Simulation summary

r2SCAN+rVV10 shifted to the HSE06 gap predicts that RbAsS3 [P21] has a refractive index for 589 nm light polarised parallel to the b-axis of 2.28, a n(589 nm) at 9° from c of 2.44 and an index of refraction at 589 nm approximately perpendicular to the bc-plane of 2.71. DFT-r2SCAN gives Ge3Se2S [C2/m] a Vzz at the S nucleus of 0.96 ×10²¹ V/m², a η of the EFG at S of 0.32, an unsigned quadrupole coupling constant (QCC) of S of 1.61 MHz and a highest nuclear quadrupole resonance frequency of sulfur of 0.817 MHz. r2SCAN+U predicts that NaCdPuCl6 [P-31c] has an E_form of -2.0 eV atom⁻¹. DFT-r2SCAN predicts that La3TiIn12 [P4/mmm] has a La-5d N(EF) per eV per La atom of 0.53, a La-4f N(EF) per eV per La atom of 0.13, a Ti-3d N(EF) per eV per Ti atom of 1.61, an In-5s N(EF) per eV per In atom of 0.090 and an In-5p N(EF) per eV per In atom of 0.26.